According to DFT-HSE06, tetragonal ordered PbSn0.5Si0.5P2 in No. 82 has a theoretical smallest direct gap of 0.820 eV.
According to rVV10, triclinic C6F8O4 in No. 2 (at 1.5 GPa) (remark: without LO-TO splitting) has a highest zone-center phonon frequency of 1742 cm⁻¹.
According to DFT-HSE06, orthorhombic Pt3CuAl4 in No. 47 (remark: doubtful: it includes the strain energy of another functional's geometry) has a formation energy of -0.92 eV per atom.
At the TM level, orthorhombic Cu2Se3 in No. 71 shows a theoretical band gap of 0.00 eV.